Calculated properties

formula & system & theory & remark & increase in infrared intensity per cell (equivalent single line of the same height) [km/mol] \\
\hline
(0001) face of beta-Si$_{3}$N$_{4}$ carrying 6.0 NH$_{2}$ sites and 6.0 NH sites per nm² & gain peak (mostly the less bonded N-H stretch of hydrogen-bonded NH2 bonded to Si) in the infrared difference spectrum (after less before, reacting groups only, field normal to the surface, 20 cm-1 line width) of the step N-H* + Hf(NMe2)4 → N-Hf(NMe2)3* + HNMe2, 1.5 nm² surface cell & r²SCAN+rVV10 & not checked against measurements; the product may have lower forms & 17 \\
amorphous SiO2 with 4.1 OH per nm² & gain peak (mostly the antisymmetric C-H stretch of CH3 bonded to N) in the infrared difference spectrum (after less before, reacting groups only, field normal to the surface, 20 cm-1 line width) of the step O-H* + SiMe3(NMe2) → O-SiMe2(NMe2)* + CH4, 1.5 nm² cell & r²SCAN+rVV10 & not checked against measurements; one small patch, and a learned potential made the glass; noisy force constants; the product may have lower forms & 9.6 \\
hydroxylated α-Al$_{2}$O$_{3}$(0001) surface with 15.3 bridging OH groups per nm² & gain peak (mostly the umbrella of CH3 bonded to Si) in the infrared difference spectrum (after less before, reacting groups only, field normal to the surface, 20 cm-1 line width) of the step O-H* + SiMe3(NMe2) → O-SiMe3* + HNMe2, 1.4 nm² surface cell & r²SCAN+rVV10 & not checked against measurements; the product may have lower forms & 26 \\
Ge(100)-(2×1), with one OH and one H on each dimer, and every OH on the same side of the row & gain peak (mostly the O-H stretch of hydrogen-bonded OH bonded to Ge) in the infrared difference spectrum (after less before, reacting groups only, field normal to the surface, 20 cm-1 line width) of the step O-H* + Hf(NMe2)4 → O-Hf(NMe2)3* + HNMe2, 1.3 nm² cell & r²SCAN+rVV10 & not checked against measurements; this method's intensities are noisy on Si and Ge, and weak ones by twofold or more; the product may have lower forms & 240 \\
OH-covered monoclinic HfO$_{2}$($\bar{1}$11) (2.3 terminal OH nm⁻², 2.3 bridging OH nm⁻²) & gain peak (mostly the bend of OH bonded to two Hf and Mo; the higher in wavenumber of 2 such) in the infrared difference spectrum (after less before, reacting groups only, field normal to the surface, 20 cm-1 line width) of the step Mo(CO)6 → Mo(CO)5* + CO, 1.3 nm² surface cell & r²SCAN+rVV10 & not checked against measurements; the product may have lower forms & 15 \\
clean Mo(110) & gain peak (mostly the scissor of NH2 bonded to two Mo) in the infrared difference spectrum (after less before, reacting groups only, field normal to the surface, 20 cm-1 line width) of the step NH3 → NH2* + H* (NH3 dissociates at a bond to H), 1.1 nm² surface cell & r²SCAN+rVV10 & not checked against measurements; the product may have lower forms & 28 \\
hydroxylated MgO(111), with 13.1 bridging OH per nm² & gain peak (mostly the antisymmetric deformation of CH3 bonded to Si) in the infrared difference spectrum (after less before, reacting groups only, field normal to the surface, 20 cm-1 line width) of the step O-H* + SiMe3(NMe2) → O-SiMe3* + HNMe2, 0.9 nm² surface cell & r²SCAN+rVV10 & not checked against measurements; the product may have lower forms & 6.4 \\
(111)-oriented bixbyite In$_{2}$O$_{3}$ with a hydroxylated surface (bridging OH: 3.4 nm⁻²) & gain peak (mostly the O-H stretch of weakly hydrogen-bonded OH bonded to three In; the higher in wavenumber of 2 such) in the infrared difference spectrum (after less before, reacting groups only, field normal to the surface, 20 cm-1 line width) of the step O-H* + HfCl4 → O-HfCl3* + HCl, 1.8 nm² surface cell & r²SCAN+rVV10 & not checked against measurements; the product may have lower forms & 87 \\